Computed values

| formula | system | functional | remark | ⁷¹Ga C_Q [MHz] | quadrupolar asymmetry parameter ηQ |
|---|---|---|---|---|---|
| low-density amorphous structure of InGaZnO4 at 5.53 grams per cubic centimetre | Ga atom (bonded to 4 O; 3.65 Å from the defect) at an O vacancy (charge +2; the missing O was bonded to 2 In and 2 Ga; nearest metals In at 2.3 Å, Ga at 2.5 Å, In at 2.6 Å, Ga at 3.0 Å and Ga at 3.3 Å) | r2SCAN | such values missed their lab check; a learned potential made the glass | 22.7 | 0.86 |